Relaxed structures from a DFT study of a free-standing (-111) film of 6 cation layers cut from monoclinic (P21/c) Hf0.5Zr0.5O2; Hf and Zr in alternate planes, with 2 H2O taken up on each face, doped with 1 La for Hf and 1 interstitial H per 44 Å² cell

They can include metastable forms, forms that only their symmetry keeps from distorting, and reference structures, such as a clean host or a free molecule. Many lattices were held, and may come from another functional. Learned potentials proposed many of the starting structures, and made any amorphous part.

A film (9 H, 11 Hf, 1 La, 52 O and 12 Zr atoms), relaxed in r2SCAN+rVV10:
85
Lattice="6.7262 0 0 3.2387 6.5365 0 0 0 35.3" pbc="T T F"
H 1.525 0.852 6.982
H 4.995 0.278 7.187
H 3.773 1.262 7.214
O 4.783 1.219 7.273
O 2.181 1.287 7.533
H 8.347 3.542 7.778
O 8.409 4.397 8.234
O 5.507 3.68 8.797
O 0.102 0.151 8.952
Zr 3.581 4.57 9.328
Hf 5.335 1.649 9.438
O 3.381 2.528 9.463
O 3.976 0.028 9.595
Zr 2.021 0.971 9.604
Hf 6.997 4.577 9.919
O 7.287 2.401 10.209
O 5.09 5.513 10.497
O 8.973 4.686 10.813
O 5.121 1.907 11.462
O 2.311 1.221 11.866
O 6.807 4.341 12.044
Zr 7.063 2.12 12.362
O 0.15 0.086 12.56
Hf 5.32 5.754 12.656
Zr 8.795 5.07 12.828
O 4.032 4.157 12.883
Hf 3.821 2.139 13.05
O 7.283 6.484 13.397
O 1.845 3.064 13.596
O 5.753 2.265 13.943
O 5.109 6.102 14.657
O 9.054 5.334 15.033
O 3.58 1.922 15.2
Zr 7.06 6.251 15.55
O 6.879 4.211 15.675
Hf 2.089 3.322 15.791
Zr 5.568 2.651 15.949
O 7.519 1.749 16.053
Hf 3.819 6.268 16.24
O 4.061 4.07 16.543
O 5.338 0.648 16.76
O 5.754 6.389 17.132
O 1.881 3.676 17.787
O 5.823 2.913 18.182
O 3.583 6.043 18.377
Zr 3.844 3.834 18.682
O 3.651 1.801 18.875
Hf 5.582 0.907 18.965
Zr 2.333 0.241 19.148
O 7.52 5.867 19.201
Hf 7.315 3.846 19.376
O 0.82 1.655 19.728
O 5.346 4.764 19.928
O 2.523 4.007 20.238
O 5.379 1.18 20.976
O 2.589 0.481 21.382
O 7.088 3.624 21.517
Zr 7.302 1.411 21.903
Hf 5.6 5.005 22.135
O 3.69 5.91 22.132
Zr 2.345 4.342 22.237
O 4.273 3.427 22.278
Hf 4.115 1.419 22.581
O 7.54 5.753 22.903
O 2.115 2.365 23.119
O 6.001 1.643 23.428
O 5.473 5.023 24.224
O 2.573 4.604 24.372
O 3.794 1.099 24.731
Zr 7.436 5.523 25.048
Zr 2.362 2.575 25.292
O 1.13 0.944 25.434
Hf 4.013 5.481 25.599
La 5.767 2.055 25.772
O 7.453 3.649 25.905
O 3.923 3.547 26.33
O 8.901 6.223 26.332
O 5.846 5.729 26.809
H 2.631 0.678 27.394
H 6.116 5.017 27.4
O 2.484 1.668 27.541
H 3.243 2.061 27.988
H 6.266 0.603 28.086
O 6.448 1.53 28.318
H 7.418 1.621 28.263

A film (9 H, 11 Hf, 1 La, 52 O and 12 Zr atoms), relaxed in r2SCAN+rVV10:
85
Lattice="6.7262 0 0 3.2387 6.5365 0 0 0 36.1" pbc="T T F"
H 1.545 0.876 7.018
H 5.015 0.296 7.22
H 3.796 1.282 7.249
O 4.805 1.237 7.307
O 2.202 1.31 7.569
H 8.372 3.555 7.816
O 8.432 4.411 8.27
O 5.528 3.695 8.834
O 0.125 0.167 8.987
Zr 3.603 4.586 9.365
Hf 5.357 1.664 9.473
O 3.403 2.544 9.502
O 3.997 0.044 9.627
Zr 2.043 0.986 9.64
Hf 7.019 4.593 9.955
O 7.309 2.416 10.245
O 5.112 5.529 10.533
O 8.995 4.703 10.85
O 5.143 1.921 11.498
O 2.333 1.236 11.902
O 6.828 4.357 12.08
Zr 7.085 2.135 12.397
O 0.171 0.101 12.596
Hf 5.341 5.769 12.693
O 4.054 4.173 12.92
Zr 8.815 5.086 12.866
Hf 3.843 2.155 13.086
O 7.304 6.5 13.434
O 1.867 3.08 13.632
O 5.775 2.281 13.979
O 5.131 6.12 14.694
O 9.076 5.351 15.069
O 3.602 1.938 15.236
Zr 7.082 6.269 15.588
O 6.9 4.228 15.709
Hf 2.111 3.339 15.826
Zr 5.59 2.669 15.984
O 7.541 1.767 16.091
Hf 3.841 6.285 16.276
O 4.082 4.087 16.579
O 5.359 0.666 16.796
O 5.775 6.404 17.168
O 1.902 3.696 17.822
O 5.843 2.932 18.219
O 3.604 6.061 18.413
Zr 3.863 3.852 18.718
O 3.671 1.818 18.906
Hf 5.603 0.925 19.003
Zr 2.353 0.26 19.183
O 7.541 5.885 19.241
Hf 7.337 3.863 19.411
O 0.84 1.673 19.763
O 5.367 4.782 19.963
O 2.544 4.021 20.275
O 5.399 1.206 21.013
O 2.609 0.503 21.415
O 7.11 3.639 21.553
Zr 7.323 1.43 21.941
Hf 5.621 5.025 22.158
O 3.708 5.929 22.162
O 4.295 3.447 22.315
Zr 2.367 4.357 22.275
Hf 4.133 1.44 22.619
O 7.56 5.772 22.928
O 2.138 2.38 23.162
O 6.021 1.66 23.469
O 5.493 5.053 24.245
O 2.588 4.628 24.408
O 3.821 1.114 24.767
Zr 7.444 5.536 25.068
Zr 2.393 2.591 25.354
O 1.147 0.964 25.487
Hf 4.04 5.498 25.629
La 5.794 2.069 25.808
O 7.466 3.663 25.932
O 3.972 3.573 26.341
O 8.916 6.216 26.382
O 5.869 5.724 26.824
H 2.584 0.72 27.419
H 6.133 5.004 27.405
O 2.555 1.709 27.537
H 5.465 0.408 27.858
H 3.368 1.96 27.996
O 5.336 1.24 28.404
H 6.016 1.239 29.082

A film (9 H, 11 Hf, 1 La, 52 O and 12 Zr atoms), relaxed in r2SCAN+rVV10:
85
Lattice="6.7262 0 0 3.2387 6.5365 0 0 0 35.5" pbc="T T F"
H 1.618 0.723 7.011
H 5.087 0.149 7.219
H 3.866 1.133 7.244
O 4.876 1.09 7.302
O 2.274 1.158 7.562
H 1.712 3.417 7.808
O 8.5 4.272 8.264
O 5.598 3.554 8.826
O 0.194 0.024 8.981
Zr 3.674 4.444 9.358
Hf 5.426 1.523 9.468
O 3.472 2.402 9.49
Zr 2.112 0.844 9.634
O 7.307 6.439 9.627
Hf 7.089 4.45 9.948
O 7.379 2.274 10.239
O 5.182 5.387 10.527
O 2.34 4.556 10.843
O 5.212 1.786 11.492
O 2.403 1.097 11.897
O 6.898 4.215 12.074
Zr 7.154 1.994 12.394
O 3.479 6.496 12.581
Hf 5.411 5.63 12.685
O 4.125 4.033 12.917
Zr 8.886 4.945 12.856
Hf 3.912 2.016 13.081
O 7.375 6.36 13.422
O 1.937 2.94 13.627
O 5.845 2.132 13.977
O 5.198 5.993 14.683
O 9.145 5.216 15.059
O 3.67 1.801 15.231
Zr 7.155 6.131 15.572
O 6.968 4.089 15.687
Hf 2.18 3.203 15.821
Zr 5.657 2.534 15.982
O 0.887 1.632 16.101
Hf 3.906 6.148 16.267
O 4.149 3.953 16.572
O 5.427 0.529 16.788
O 5.848 6.246 17.154
O 1.965 3.589 17.812
O 5.911 2.805 18.212
O 3.671 5.935 18.407
Zr 3.926 3.726 18.72
O 3.735 1.685 18.869
Hf 5.664 0.806 18.999
Zr 2.431 0.118 19.151
O 7.617 5.764 19.241
Hf 7.403 3.75 19.401
O 0.919 1.55 19.722
O 5.436 4.656 19.945
O 2.609 3.864 20.279
O 5.467 1.129 21.012
O 2.692 0.384 21.382
O 7.173 3.523 21.545
Zr 0.723 1.309 21.824
O 3.757 5.814 22.082
Hf 5.672 4.901 22.173
O 4.367 3.319 22.348
Zr 2.422 4.24 22.293
Hf 4.173 1.312 22.648
O 7.616 5.666 22.936
O 2.198 2.218 23.1
O 6.144 1.529 23.455
H 6.762 1.139 24.175
O 5.473 5.07 24.203
O 2.615 4.472 24.413
O 3.906 1.048 24.796
Zr 7.434 5.42 25.102
O 0.971 0.833 25.265
Zr 2.363 2.439 25.357
O 7.318 3.479 25.667
Hf 4.041 5.348 25.654
La 5.775 1.898 26.39
O 3.963 3.414 26.364
O 8.923 6.054 26.419
O 5.865 5.63 26.787
H 2.568 0.012 27.159
O 2.135 1.697 27.365
H 6.147 4.337 27.936
H 2.677 2.216 27.969
O 6.293 3.47 28.401
H 7.252 3.405 28.489

A film (9 H, 11 Hf, 1 La, 52 O and 12 Zr atoms), relaxed in r2SCAN+rVV10:
85
Lattice="6.7262 0 0 3.2387 6.5365 0 0 0 35.2" pbc="T T F"
H 1.624 0.872 7.002
H 5.092 0.29 7.202
H 3.873 1.277 7.234
O 4.883 1.231 7.292
O 2.279 1.308 7.554
H 8.452 3.539 7.804
O 8.511 4.396 8.257
O 5.607 3.685 8.818
O 0.204 0.156 8.97
Zr 3.682 4.575 9.35
Hf 5.436 1.653 9.459
O 3.482 2.534 9.489
O 4.075 0.033 9.609
Zr 2.122 0.977 9.625
Hf 7.099 4.582 9.939
O 7.388 2.405 10.232
O 5.191 5.518 10.518
O 2.348 4.696 10.836
O 5.221 1.906 11.483
O 2.411 1.224 11.887
O 6.908 4.344 12.064
Zr 7.163 2.123 12.384
O 0.251 0.089 12.59
Hf 5.42 5.756 12.672
O 4.132 4.161 12.901
Zr 8.894 5.071 12.854
Hf 3.92 2.143 13.073
O 7.381 6.487 13.419
O 1.946 3.067 13.62
O 5.85 2.275 13.963
O 5.215 6.093 14.68
O 9.149 5.34 15.059
O 3.679 1.92 15.223
Zr 7.155 6.254 15.571
O 6.98 4.217 15.696
Hf 2.188 3.322 15.828
Zr 5.663 2.673 15.967
O 0.886 1.748 16.076
Hf 3.931 6.256 16.258
O 4.151 4.069 16.564
O 5.439 0.653 16.784
O 5.854 6.402 17.162
O 1.977 3.672 17.822
O 5.902 2.926 18.189
O 3.676 6.016 18.386
Zr 3.92 3.822 18.752
Hf 5.703 0.922 18.882
O 3.752 1.782 18.932
Zr 2.413 0.22 19.191
O 7.623 5.864 19.194
Hf 7.423 3.843 19.427
O 0.845 1.645 19.676
O 5.443 4.749 19.946
O 2.616 3.971 20.317
H 4.753 0.068 20.869
O 5.311 0.851 21.032
O 2.774 0.342 21.462
O 7.238 3.731 21.56
La 7.397 1.385 22.116
O 4.434 3.264 22.245
O 3.781 5.693 22.242
Hf 5.699 4.926 22.252
Zr 2.49 4.244 22.415
Zr 4.108 1.345 22.909
O 7.684 5.684 23.135
O 2.359 2.336 23.402
O 5.895 1.747 23.814
O 5.495 5.159 24.283
O 2.656 4.47 24.658
O 3.858 0.995 25.052
Zr 7.471 5.379 25.262
O 1.085 0.899 25.525
Hf 2.453 2.482 25.599
O 7.287 3.408 25.738
Zr 5.838 1.788 25.829
Hf 4.158 5.406 25.775
O 4.326 3.305 26.268
O 8.987 6.272 26.408
O 5.947 5.604 26.913
H 5.976 6.495 27.314
O 2.328 1.924 27.617
H 7.48 2.051 28.025
O 6.473 2.16 28.024
H 6.333 3.111 28.131
H 2.981 2.323 28.198

A film (9 H, 11 Hf, 1 La, 52 O and 12 Zr atoms), relaxed in r2SCAN+rVV10:
85
Lattice="6.7262 0 0 3.2387 6.5365 0 0 0 35.2" pbc="T T F"
H 1.563 0.794 7.019
H 5.034 0.222 7.227
H 3.812 1.205 7.252
O 4.821 1.163 7.312
O 2.219 1.23 7.57
H 8.382 3.489 7.813
O 8.445 4.343 8.27
O 5.544 3.626 8.832
O 0.139 0.097 8.989
Zr 3.618 4.516 9.362
Hf 5.372 1.595 9.477
O 3.418 2.474 9.497
Zr 2.058 0.917 9.642
O 7.253 6.511 9.636
Hf 7.035 4.522 9.955
O 7.324 2.346 10.247
O 5.127 5.459 10.532
O 9.012 4.628 10.849
O 5.156 1.86 11.501
O 2.348 1.17 11.904
O 6.845 4.289 12.08
Zr 7.098 2.068 12.403
O 0.184 0.033 12.591
Hf 5.356 5.703 12.686
O 4.07 4.107 12.919
Zr 8.833 5.014 12.864
Hf 3.856 2.091 13.091
O 7.321 6.434 13.429
O 1.881 3.012 13.639
O 5.789 2.211 13.987
O 5.144 6.057 14.685
O 9.093 5.282 15.067
O 3.613 1.878 15.241
Zr 7.104 6.204 15.571
O 6.917 4.163 15.706
Hf 2.123 3.276 15.849
Zr 5.6 2.614 15.994
O 7.557 1.703 16.114
Hf 3.857 6.214 16.267
O 4.088 4.021 16.599
O 5.373 0.601 16.783
O 5.796 6.329 17.147
O 1.911 3.657 17.849
O 5.853 2.877 18.221
O 3.622 6.003 18.41
Zr 3.851 3.786 18.762
O 3.691 1.756 18.945
Hf 5.636 0.876 18.973
Zr 2.373 0.175 19.147
O 7.556 5.837 19.253
Hf 7.335 3.819 19.447
O 0.928 1.65 19.709
O 5.357 4.703 19.972
O 2.537 3.973 20.365
O 5.565 1.162 20.957
O 2.46 0.333 21.348
O 7.064 3.568 21.572
Zr 0.681 1.361 21.84
Hf 5.558 4.964 22.24
O 4.249 3.531 22.426
Zr 2.332 4.287 22.405
O 3.577 5.968 22.388
La 4.105 1.308 22.702
O 7.508 5.486 23.156
O 1.992 2.325 23.268
O 6.173 1.88 23.772
H 6.812 2.594 23.941
O 5.399 5.255 24.318
O 2.585 4.429 24.696
O 3.896 1.02 25.134
Zr 7.384 5.355 25.284
Hf 2.413 2.46 25.582
O 1.043 0.896 25.727
O 7.188 3.376 25.666
Hf 4.093 5.377 25.803
Zr 5.784 1.747 25.944
O 4.296 3.3 26.288
O 8.919 6.233 26.447
O 5.905 5.523 26.968
H 5.959 6.394 27.392
O 2.21 2.206 27.643
H 7.439 2.242 28.016
O 6.407 2.27 28.033
H 6.186 3.212 28.101
H 2.854 2.675 28.181

A film (9 H, 11 Hf, 1 La, 52 O and 12 Zr atoms), relaxed in r2SCAN+rVV10:
85
Lattice="6.7262 0 0 3.2387 6.5365 0 0 0 35.2" pbc="T T F"
H 1.66 0.595 7.025
H 5.143 0.089 7.267
H 3.898 1.046 7.266
O 4.909 1.027 7.333
O 2.316 1.034 7.573
H 1.704 3.44 7.796
O 8.511 4.278 8.275
O 5.617 3.537 8.84
O 3.444 6.536 9.01
Zr 3.69 4.42 9.37
Hf 5.442 1.502 9.489
O 3.485 2.374 9.462
Zr 2.127 0.824 9.65
O 7.336 6.421 9.695
Hf 7.108 4.426 9.967
O 7.393 2.253 10.248
O 5.2 5.363 10.538
O 2.367 4.493 10.866
O 5.221 1.822 11.511
O 2.414 1.1 11.908
O 6.917 4.197 12.092
Zr 7.166 1.983 12.418
O 3.481 6.477 12.537
Hf 5.427 5.622 12.673
Zr 8.898 4.936 12.875
O 4.151 4.032 12.982
Hf 3.925 2.008 13.104
O 7.385 6.356 13.411
O 1.953 2.926 13.662
O 5.87 2.07 14.019
O 5.191 6.081 14.645
O 9.149 5.233 15.07
O 3.675 1.817 15.258
O 6.981 4.08 15.603
Zr 7.15 6.15 15.575
Hf 2.177 3.217 15.852
Zr 5.655 2.583 16.012
O 0.916 1.658 16.24
Hf 3.936 6.157 16.234
O 4.108 3.976 16.578
O 5.445 0.561 16.791
O 5.862 6.103 17.099
O 1.928 3.657 17.904
O 5.979 2.996 18.183
O 3.582 5.941 18.38
O 3.882 1.827 18.615
Zr 3.918 3.836 18.738
Zr 5.652 0.842 18.926
La 2.359 0.356 19.272
Hf 7.38 3.815 19.495
O 7.754 5.83 19.589
O 7.288 1.702 20.02
O 5.359 4.566 20.159
O 2.582 3.675 20.439
H 5.05 2.474 21.016
O 5.11 1.51 21.145
O 2.47 0.523 21.731
O 7.07 3.638 21.798
Zr 7.26 1.457 22.149
O 3.518 5.944 22.058
Hf 5.539 5.025 22.27
Zr 2.295 4.357 22.405
O 4.227 3.477 22.658
Hf 3.912 1.439 22.917
O 7.503 5.817 23.083
O 2.032 2.363 23.367
O 5.907 1.569 23.698
O 5.301 5.465 24.283
O 2.494 4.615 24.628
O 3.739 1.193 25.01
Zr 7.31 5.528 25.212
O 7.082 3.544 25.52
Hf 2.301 2.65 25.571
O 0.97 1.065 25.737
Zr 5.726 1.926 25.753
Hf 3.998 5.548 25.777
O 4.208 3.465 26.187
O 8.808 6.412 26.365
O 5.83 5.662 26.916
H 5.905 6.507 27.383
O 2.099 2.48 27.626
O 6.252 2.464 27.914
H 7.266 2.458 27.968
H 6.006 3.401 27.955
H 2.754 2.917 28.175

A film (9 H, 11 Hf, 1 La, 52 O and 12 Zr atoms), relaxed in r2SCAN+rVV10:
85
Lattice="6.7262 0 0 3.2387 6.5365 0 0 0 35.1" pbc="T T F"
H 1.646 0.594 6.975
H 5.13 0.08 7.208
H 3.888 1.041 7.214
O 4.898 1.018 7.28
O 2.303 1.034 7.522
H 1.702 3.414 7.75
O 8.505 4.256 8.224
O 5.61 3.519 8.788
O 3.437 6.519 8.956
Zr 3.683 4.403 9.319
Hf 5.435 1.485 9.437
O 3.479 2.357 9.414
Zr 2.119 0.808 9.599
O 7.328 6.403 9.638
Hf 7.101 4.409 9.915
O 7.386 2.237 10.196
O 5.194 5.347 10.486
O 2.36 4.48 10.814
O 5.214 1.804 11.459
O 2.408 1.084 11.855
O 6.91 4.181 12.04
Zr 7.16 1.968 12.366
O 3.475 6.462 12.486
Hf 5.42 5.606 12.621
Zr 8.892 4.92 12.823
O 4.143 4.016 12.928
Hf 3.919 1.992 13.051
O 7.378 6.34 13.359
O 1.946 2.91 13.61
O 5.863 2.056 13.966
O 5.184 6.064 14.594
O 9.141 5.217 15.019
O 3.669 1.802 15.205
Zr 7.142 6.136 15.524
O 6.974 4.066 15.552
Hf 2.17 3.201 15.8
Zr 5.648 2.568 15.959
O 0.907 1.643 16.185
Hf 3.928 6.141 16.183
O 4.1 3.959 16.527
O 5.437 0.546 16.74
O 5.854 6.089 17.048
O 1.919 3.637 17.852
O 5.97 2.977 18.131
O 3.573 5.922 18.328
O 3.872 1.808 18.566
Zr 3.908 3.816 18.687
Zr 5.642 0.823 18.874
La 2.35 0.336 19.222
Hf 7.371 3.795 19.444
O 7.744 5.809 19.535
O 7.278 1.681 19.969
O 5.349 4.545 20.108
O 2.572 3.655 20.388
H 5.04 2.451 20.966
O 5.101 1.486 21.095
O 2.46 0.5 21.681
O 7.06 3.616 21.747
O 3.508 5.921 22.011
Zr 7.249 1.434 22.099
Hf 5.53 5.002 22.22
Zr 2.285 4.333 22.355
O 4.217 3.453 22.606
Hf 3.902 1.416 22.867
O 7.494 5.794 23.034
O 2.022 2.34 23.318
O 5.897 1.55 23.648
O 5.293 5.438 24.234
O 2.484 4.59 24.579
O 3.73 1.17 24.96
Zr 7.301 5.505 25.164
Hf 2.292 2.625 25.521
O 7.075 3.521 25.48
O 0.959 1.04 25.68
Zr 5.716 1.903 25.704
Hf 3.989 5.524 25.728
O 4.198 3.441 26.141
O 8.8 6.389 26.314
O 5.82 5.646 26.865
H 5.891 6.495 27.326
O 2.097 2.432 27.576
O 6.249 2.425 27.869
H 7.264 2.416 27.919
H 6.006 3.362 27.921
H 2.751 2.871 28.125

A film (9 H, 11 Hf, 1 La, 52 O and 12 Zr atoms), relaxed in r2SCAN+rVV10:
85
Lattice="6.7262 0 0 3.2387 6.5365 0 0 0 35.2" pbc="T T F"
H 1.673 0.674 7.009
H 5.155 0.146 7.241
H 3.919 1.112 7.249
O 4.928 1.084 7.316
O 2.33 1.112 7.558
H 1.739 3.465 7.794
O 8.538 4.31 8.264
O 5.642 3.578 8.828
O 0.231 0.042 8.992
Zr 3.714 4.463 9.359
Hf 5.467 1.544 9.476
O 3.511 2.417 9.458
Zr 2.152 0.866 9.633
O 7.358 6.461 9.667
Hf 7.134 4.467 9.953
O 7.419 2.294 10.235
O 5.226 5.407 10.524
O 2.391 4.544 10.854
O 5.247 1.855 11.497
O 2.44 1.139 11.893
O 6.942 4.238 12.078
Zr 7.193 2.023 12.403
O 3.509 6.519 12.535
Hf 5.453 5.663 12.658
Zr 8.925 4.974 12.866
O 4.175 4.071 12.96
Hf 3.948 2.049 13.089
O 7.411 6.397 13.399
O 1.978 2.966 13.649
O 5.893 2.121 14
O 5.221 6.104 14.636
O 9.178 5.268 15.064
O 3.7 1.86 15.243
O 7.011 4.123 15.598
Zr 7.176 6.192 15.561
Hf 2.204 3.255 15.857
Zr 5.68 2.632 15.987
O 0.938 1.693 16.222
Hf 3.968 6.188 16.226
O 4.134 4.007 16.585
O 5.471 0.608 16.767
O 5.895 6.154 17.089
O 1.948 3.676 17.908
O 6.008 3.014 18.169
O 3.605 5.973 18.364
O 3.908 1.858 18.637
Zr 3.933 3.861 18.766
Zr 5.697 0.913 18.866
La 2.38 0.382 19.272
Hf 7.39 3.828 19.509
O 7.792 5.854 19.584
O 7.29 1.712 20.015
O 5.4 4.621 20.132
O 2.59 3.701 20.434
H 4.922 0.225 20.983
O 5.156 1.159 21.21
O 2.483 0.492 21.737
O 7.087 3.599 21.782
Zr 7.254 1.403 22.147
O 3.554 5.881 22.119
Hf 5.549 4.973 22.268
Zr 2.307 4.289 22.437
O 4.248 3.41 22.616
Hf 3.939 1.422 22.926
O 7.52 5.753 23.096
O 2.036 2.322 23.379
O 5.926 1.578 23.711
O 5.328 5.364 24.296
O 2.515 4.548 24.645
O 3.76 1.138 25.008
Zr 7.326 5.47 25.224
Hf 2.318 2.582 25.589
O 7.117 3.492 25.598
O 0.982 0.999 25.703
Zr 5.745 1.869 25.769
Hf 4.022 5.486 25.788
O 4.222 3.402 26.219
O 8.83 6.358 26.369
O 5.846 5.641 26.921
H 5.902 6.503 27.365
O 2.157 2.277 27.638
O 6.296 2.336 27.949
H 7.308 2.3 27.991
H 6.078 3.277 28.023
H 2.811 2.713 28.191

A film (9 H, 11 Hf, 1 La, 52 O and 12 Zr atoms), relaxed in r2SCAN+rVV10:
85
Lattice="6.7262 0 0 3.2387 6.5365 0 0 0 35.1" pbc="T T F"
H 1.681 0.641 6.982
H 5.159 0.109 7.211
H 3.923 1.077 7.218
O 4.933 1.048 7.282
O 2.336 1.081 7.529
H 1.744 3.432 7.759
O 8.544 4.276 8.23
O 5.647 3.546 8.795
O 0.239 0.008 8.961
Zr 3.72 4.43 9.325
Hf 5.473 1.51 9.441
O 3.517 2.384 9.431
Zr 2.159 0.833 9.605
O 7.362 6.427 9.63
Hf 7.139 4.435 9.92
O 7.424 2.261 10.203
O 5.231 5.373 10.499
O 2.395 4.514 10.817
O 5.252 1.805 11.463
O 2.444 1.101 11.866
O 6.946 4.204 12.044
Zr 7.192 1.988 12.368
O 3.52 6.483 12.521
Hf 5.458 5.624 12.634
Zr 8.931 4.938 12.832
O 4.178 4.032 12.916
Hf 3.953 2.011 13.06
O 7.414 6.357 13.371
O 1.974 2.927 13.618
O 5.894 2.097 13.959
O 5.237 6.047 14.637
O 9.195 5.205 15.003
O 3.693 1.811 15.2
Zr 7.198 6.133 15.53
O 6.983 4.083 15.567
Hf 2.191 3.219 15.8
Zr 5.672 2.564 15.957
O 0.948 1.663 16.218
Hf 3.989 6.146 16.203
O 4.102 3.936 16.539
O 5.512 0.529 16.595
O 5.981 6.231 17.175
O 8.573 3.854 17.834
O 5.831 2.944 18.181
O 3.848 5.856 18.318
Zr 3.836 3.741 18.717
O 3.451 1.75 18.823
La 5.572 0.632 18.956
Zr 2.307 0.158 19.226
Hf 7.307 3.711 19.45
O 7.277 5.717 19.74
O 0.845 1.611 19.942
O 5.192 4.517 20.144
O 2.503 3.897 20.364
H 5.102 2.521 21.048
O 5.231 1.565 21.195
O 2.521 0.498 21.567
O 7.048 3.581 21.73
O 3.524 5.945 22.034
Zr 7.316 1.431 22.089
Hf 5.55 5.014 22.189
Zr 2.289 4.349 22.359
O 4.21 3.467 22.597
Hf 3.941 1.414 22.863
O 7.507 5.791 23.022
O 2.056 2.324 23.301
O 5.927 1.548 23.669
O 5.306 5.456 24.208
O 2.494 4.59 24.578
O 3.747 1.17 24.954
Zr 7.316 5.507 25.163
Hf 2.312 2.627 25.523
O 7.094 3.523 25.467
O 0.987 1.042 25.697
Zr 5.736 1.905 25.698
Hf 4.006 5.528 25.711
O 4.219 3.447 26.125
O 8.818 6.388 26.31
O 5.838 5.637 26.855
H 5.908 6.484 27.32
O 2.121 2.467 27.575
O 6.265 2.449 27.868
H 7.276 2.442 27.922
H 6.022 3.387 27.905
H 2.78 2.905 28.118

A film (9 H, 11 Hf, 1 La, 52 O and 12 Zr atoms), relaxed in r2SCAN+rVV10:
85
Lattice="6.7262 0 0 3.2387 6.5365 0 0 0 35.1" pbc="T T F"
H 1.648 0.581 7.015
H 5.133 0.078 7.26
H 3.887 1.033 7.254
O 4.897 1.016 7.321
O 2.307 1.018 7.561
H 8.408 3.447 7.765
O 8.496 4.281 8.25
O 5.607 3.534 8.814
O 3.431 6.535 8.993
Zr 3.684 4.418 9.336
O 3.473 2.373 9.443
Hf 5.43 1.499 9.476
Zr 2.113 0.823 9.64
O 7.324 6.42 9.687
Hf 7.092 4.424 9.947
O 7.379 2.252 10.236
O 5.185 5.358 10.519
O 2.356 4.489 10.828
O 5.207 1.824 11.498
O 2.403 1.098 11.895
O 6.905 4.2 12.074
Zr 7.149 1.985 12.415
O 3.471 6.478 12.528
Hf 5.41 5.63 12.666
Zr 8.898 4.911 12.824
O 4.139 4.034 12.938
Hf 3.912 2.023 13.088
O 7.391 6.359 13.364
O 1.947 2.926 13.636
O 5.853 2.081 14.015
O 5.205 6.069 14.653
O 9.137 5.227 15.008
O 3.657 1.792 15.246
Zr 7.226 6.158 15.454
O 6.979 4.082 15.61
Hf 2.161 3.203 15.887
Zr 5.624 2.556 16.043
O 0.948 1.614 16.247
Hf 3.855 6.135 16.223
O 4.103 3.997 16.528
O 5.438 0.532 16.713
O 5.915 5.944 17.115
H 6.047 4.992 17.287
O 1.926 3.673 17.874
O 5.986 3.102 18.119
O 3.604 5.985 18.344
O 3.913 1.841 18.488
Zr 3.88 3.858 18.799
Zr 5.626 0.874 19.063
La 2.368 0.434 19.324
O 7.73 5.814 19.45
Hf 7.344 3.83 19.529
O 7.315 1.742 19.954
O 5.365 4.649 20.093
O 2.584 3.677 20.393
O 5.172 1.328 21.105
O 2.45 0.517 21.678
O 7.071 3.663 21.713
O 3.53 5.913 22.026
Zr 7.182 1.443 22.097
Hf 5.52 5.022 22.258
Zr 2.274 4.351 22.43
O 4.22 3.488 22.62
Hf 3.975 1.459 22.761
O 7.484 5.79 23.058
O 2.017 2.369 23.285
O 5.906 1.594 23.654
O 5.284 5.449 24.258
O 2.485 4.618 24.59
O 3.744 1.2 24.919
Zr 7.287 5.547 25.181
Hf 2.297 2.625 25.483
O 7.077 3.551 25.49
O 0.946 1.06 25.647
Zr 5.703 1.937 25.709
Hf 3.982 5.553 25.754
O 4.191 3.463 26.156
O 8.794 6.421 26.327
O 5.81 5.705 26.88
H 2.629 0.03 27.324
O 2.127 2.346 27.544
O 6.28 2.415 27.872
H 7.297 2.379 27.9
H 6.06 3.355 27.953
H 2.783 2.793 28.085
